First-principles data

Within HSE06, In on As's site near the interface of HfO2 on In-terminated InAs(001) (5.0 Å into the InAs from interface 2, the lower cation-terminated (001) face of InAs against HfO2, at a site bonded to 4 In) (remark: one site in one model; this method missed its lab check) is found to have a vertical charge transition level above the InAs VBM (charge +1 → 0) of 0.46 eV, an energy gained by relaxing the defect in charge state 0 from the geometry of charge state +1 of 0.29 eV, a vertical charge transition level above the InAs VBM (charge 0 → +1) of -0.11 eV, an energy gained by relaxing the defect in charge state +1 from the geometry of charge state 0 of 0.28 eV and a configuration-coordinate difference ΔQ between the +1 and 0 charge states of 4.6 amu^½ Å.